| formula | symmetry | system | theory | result | observed |
|---|---|---|---|---|---|
| V2O2Se | I4/mmm | - | MACE-MPA-0 (machine-learned potential) | C44 58.39 GPa; ν_H 0.291; longitudinal sound speed in the polycrystalline material 6.716 km s⁻¹; aggregate shear-wave velocity V_S 3.646 km s⁻¹; Debye temperature derived from elastic moduli 511.7 K | - |
| MoNi2Al | Fm-3m | - | r2SCAN meta-GGA | bulk modulus B 215 GPa | - |
| HgCd2Mg2Se5 | P3m1 | - | PET-MAD-S 1.6 (machine-learned potential) | mean atomic volume 28.1 Å³/atom | - |
| SrGa2 | P6/mmm | - | DFT (PBE) | DOS near E_F (about ±0.2 eV) 0.434 states/eV per atom; Fermi-surface average of v_F 5.654 10⁵ m/s | - |
| Sn3HfO8 | Pmmm | P = 6 GPa | DFT (PBEsol) | directionally averaged hole effective mass (harmonic mean) 0.956 m_e | - |
| Nb2PbSrO6 | P4/mmm | -2% uniaxial deformation along [001] | DFT (PBE) | mean transverse strain ε_trans 0.519 % | - |
| NbTaSe2S2I4 | - | atomically thin sheet | DFT-LDA | IP 5.27 eV | - |
| MoWTe4 | - | atomically thin sheet | DFT (PBE) | E_vac − E_CBM 3.73 eV | - |
| Al2MgO4 | Imma | +1.2% biaxial strain parallel to (010) | DFT (PBE) | unit-cell edge length a 5.777 Å; lattice parameter b 5.742 Å; c-axis length 8.219 Å; density ρ 3.466 g/cc; average nearest-neighbour interatomic distance 1.871 Å; minimum distance from O to its nearest neighbors 1.800 Å | unstrained Al2MgO4 (spinel): density 3.6 g/cm³ (polycrystal, true density of electrofused product, pores excluded) |
| Ge-III | - | - | Tersoff (force field) | G_VRH 22.03 GPa; Young's modulus (Voigt–Reuss–Hill average) 54.13 GPa; total energy with respect to the P63/mmc structure 484.7 meV atom⁻¹; ν_H 0.229; Vickers hardness H_V from an empirical formula 3.326 GPa; longitudinal sound speed in the polycrystalline material 3.363 km s⁻¹ | Ge (Fd-3m): Young's modulus 129 GPa, microindentation hardness 800 kgf/mm² (single crystal), longitudinal speed of sound 5400 m/s (low frequency); Ge (cubic, Fd-3m): Poisson's ratio 0.278; Ge (diamond, Fd-3m): shear modulus 56.6 GPa (isotropic polycrystal average) |
| InMnO3 | P63/mmc | spins alternating (0001) planes | HSE03 | magnetization M 0.00 μB/atom | - |
| Ti2La2O7 | Cmc2_1 | -0.75% biaxial strain parallel to (001) | PET-OMat-S (machine-learned potential) | E_strained − E_unstrained 0.942 meV atom⁻¹; average in-plane stress (tensile positive) -1.585 GPa | - |
| ZrNbBa2O6 | P4/mmm | - | SCAN | D(E_F) 0.229 states/eV per atom | - |
| VTa | Cmmm | - | MACE-MPA-0 (machine-learned potential) | formation energy from the elements 0.07 eV/atom | - |
| In2CdLi | F-43m | constrained to the LiMgIn2 lattice | DFT (PBEsol) | average nearest-neighbour interatomic distance 3.054 Å; average distance from the Cd site to its 8 nearest neighbors 3.054 Å | - |
| β-InSe | - | - | MACE-MPA-0+D3(BJ) (machine-learned potential) | formation energy from the elements -0.51 eV/atom | InSe (phase not stated): formation enthalpy -0.6115 eV/atom (powder, 298.15 K, uncertainty 13 kJ/mol, auxiliary data not documented, oxygen combustion calorimetry) |